r2SCANh predicts that lanthanum orthoferrite (FeLaO3) has a calculated electronic band gap of 3.1 eV.